{"compound": "Ca4Sn3GeN8", "space_group": "R-3m", "method": "r²SCAN", "length of lattice vector a [angstrom]": 6.528, "lattice parameter c [angstrom]": 16.43}
{"compound": "TaCo2B4(001) surface", "space_group": "Immm", "system": "12.4 Å slab", "method": "v2-sregTM", "theoretical energy band gap [eV]": 0.00}
{"compound": "In6GaAsP2Sb4", "space_group": "Cm", "method": "BEEF-vdW", "remark": "doubtful: it includes the strain energy of another functional's geometry", "formation energy from the elements [eV/atom]": -0.11}
{"compound": "RuCuAl3(110) surface", "space_group": "I4mm", "system": "8.8 Å slab", "method": "r2SCAN+rVV10", "remark": "doubtful", "D(E) averaged from about 0.2 eV below to about 0.2 eV above E_F [states/eV per atom]": 0.347}